[LDA] LiAg₂Sn (Pm3̄m) (remark: doubtful): DOS within ~0.4 eV of EF = 0.222 states/eV per atom
[PBE] In2AlSb3 (P3m1), +1% uniaxial strain along [11-20]: calculated band gap Eg = 0.0 eV